When the (11-20) surface of GeSi3C3Sn (P3m1) (5.0 Å film) is calculated with PBE+D3, the workfunction is 4.62 eV. In experiments on ZrAl3 (phase not stated), the work function is 3.31 eV (1400 K, approximate). When tetragonal ZrAl3 (100) (slab thickness = 4.0 Å) is calculated with r2SCAN meta-GGA, the workfunction is 3.96 eV. We ran DFT (PBE) on a film, in (100) orientation, of VO2 (vanadium oxide) (about 9 Å thick, with sulfur in place of the outermost oxygen) and found that its workfunction is 5.88 eV. When orthorhombic ordered WGe0.5Si1.5 (010) (Amm2) (slab thickness = 11.5 Å) is calculated with DFT (PBEsol), the workfunction is 4.45 eV. When the (110) surface of BaFe2S3 (Cmcm) (20.3 Å film) is calculated with DFT (PBE) (remark: doubtful), the workfunction is 3.41 eV. We ran r2SCAN meta-GGA on a (100) slab of monoclinic In2GaAl3As6 (indium gallium aluminum arsenide) (C2/m) (slab thickness = 20.4 Å) and found that its workfunction is 4.59 eV. We ran DFT (PBE) on a (110) slab of cubic NbFeSb (niobium iron antimonide) (F-43m) (slab thickness = 8.4 Å) (remark: doubtful) and found that its workfunction is 4.14 eV. When a (010) slab of orthorhombic HfIrSi2 (hafnium iridium silicide) (Pmn21) (slab thickness = 11.5 Å) is calculated with DFT (PBE), the workfunction is 3.73 eV.